[PBEsol] CaLaCo4P4 in P4/mmm (remark: without LO-TO splitting): top optical phonon = 379 cm⁻¹